Formula, Symmetry, Case, Functional, Remark, Result, experiment
Hf6Re2WPt3, #65, -, PBEsol, -, V/N 17 Å³ per atom, -
LiF, #139, "O_F, 6.25% O doping, -1.6% biaxial strain in the (001) plane", LDA, -, net spin magnetic moment per cell 1 μ_B; highest spin moment of any atom 0.480 μ_B, -
InSb, Cmcm, -, r2SCAN, -, cell length a 6.074 Å; b-axis lattice constant 6.161 Å; lattice parameter c 18.42 Å, -
Se2S, #4, "Sb_Se (site 2 of 2), 1-in-24 replacement", mBEEF, -, net spin magnetic moment per cell 0.997 μ_B; highest spin moment of any atom 0.323 μ_B, -
Hf2CSn, #160, "(11-20) surface, 6.6 Å thick film", HSEsol, doubtful: it includes the strain energy of another functional's geometry, γ_surf 2.4 J/m², -
ScNbSi, #129, "(100) surface, 5.8 Å thick film", r2SCAN+rVV10, -, work function Φ 3.8 eV, -
Ti2As, #62, "(001) surface, 12.2 Å thick film", PBEsol, -, work function Φ 4.0 eV, -
ZnMoO4, #13, -, r2SCAN, -, calculated width of the largest electronic gap close to EF 2.526 eV; calculated HOMO-LUMO gap 2.526 eV, band gap 3.22 eV (wolframite)
Cr15Sb, #141, distant dopant pair, LDA, -, average DOS within approximately ±0.4 eV of the Fermi level 0.951 states/eV per atom, -
InGaAl4P6, P3m1, "neutral P vacancy (site 6 of 6), 36-atom cell", HSEsol, -, calculated width of the largest electronic gap close to EF 0.297 eV; calculated HOMO-LUMO gap 0.000 eV; highest spin moment of any atom 0.078 μ_B, -
L12 PtNi3, -, "(311) surface, 4.3 Å thick film", HSE06, -, calculated Eg 0.0 eV, -
Sc6S5, #12, "V_Sc⁰ (site 2 of 2), 33-atom supercell, S-rich conditions", r2SCAN, -, energy of formation -2.2 eV, -
MoPt2SeS4Te, #1, -, r2SCAN+rVV10, -, calculated Eg 0.3 eV, -
Pb4SnSe4Te, #166, "(11-20) surface, 8.7 Å thick film", vdW-DF2, -, ionization potential 4.9 eV, -
Ba4N2FBr, R-3m, "As substituting for N, 1 in 8", r2SCAN, -, substitution energy -0.5 eV, -
ScCuZrSe4, #74, "O_i⁰, 28-atom host supercell", r2SCAN+D3(BJ), -, calculated width of the largest electronic gap close to EF 0.266 eV; calculated HOMO-LUMO gap 0.266 eV, -
Hf2Al, #140, "(100) surface, 16.9 Å thick film", HSE06, -, average DOS within approximately ±0.2 eV of the Fermi level 0.598 states/eV per atom, -
ScRhCu2, #123, "Ru_Rh, 1-in-8 replacement", r2SCAN, -, cell length a 3.698 Å; lattice parameter c 4.073 Å; average bond length at the dopant site (12 nearest neighbors) 2.698 Å; change in average atomic volume -0.114 %, -
FeNiB, #62, "O_B, 1-in-8 replacement", r2SCAN, doubtful, substitution energy 0.6 eV, -
NbW3Se8, #44, -, r2SCAN+rVV10, -, average DOS within approximately ±0.4 eV of the Fermi level 0.266 states/eV per atom, -
RaNaAgSiS4, #5, -, HSE06, -, photon energy at which the absorption coefficient reaches 10 μm⁻¹ 4.241 eV; R at 589 nm 16.08 %; index of refraction at 589 nm 2.339; extinction coefficient at 589 nm 0.000; index of refraction at 193 nm 2.622; extinction coefficient at 193 nm 1.525, -
Mg3Y3Pt2Al, #189, -, rVV10, -, average DOS within approximately ±0.2 eV of the Fermi level 0.724 states/eV per atom, -
Sr2LaInTe4, #10, "In_Te⁰ (next to 2 In, 1 La and 3 Sr), 32-atom supercell, elemental reference states", r2SCAN+rVV10, -, energy of formation 3.6 eV, -
SrPd2Al, #194, "(10-10) surface, 3.8 Å thick film", PBEsol, -, calculated Eg 0.0 eV, -